First-principles data

compound & symmetry & case & method & remark & result \\
\hline
Cu3InO6 & C2/m, monoclinic & - & r2SCAN & - & lattice constant a 6.862 Å; lattice constant b 9.666 Å; lattice constant c 3.137 Å \\
C7Hf6Nb & R-3m, rhombohedral & neutral N interstitial defect, supercell of 42 atoms & TM & - & density of states within about 0.4 eV of the Fermi level 0.231 states/eV per atom \\
C2IrTa4 & Cmcm, orthorhombic & neutral Ta vacancy defect (4-fold site), supercell of 42 atoms & rev-vdW-DF2 & - & density of states within about 0.4 eV of the Fermi level 0.492 states/eV per atom \\
KNaCdSnS4 & I-4 & Ga substituting for Cd, 1 in 4 & vdW-DF-cx & - & substitution energy 0.87 eV \\
ZrMo2N3 & P63/mcm & neutral N vacancy, 36-atom cell & WC & - & density of states within about 0.4 eV of the Fermi level 0.468 states/eV per atom \\
ordered Mo2.5W0.5Al4 & Amm2, orthorhombic & - & r2SCAN & - & computed band gap 0.00 eV \\
AlAu2Ca & R-3m, rhombohedral & (11-20) surface plane, 6.7-Å-thick slab & r²SCAN+D3(BJ)-ATM & doubtful & density of states within about 0.2 eV of the Fermi level 0.398 states/eV per atom \\
ordered Sn0.1875Ge0.8125 & Cm, monoclinic & substitutional Al impurity at the Sn site (site 3 of 3), 1/6 substitution & r2SCAN & - & substitution energy -0.01 eV \\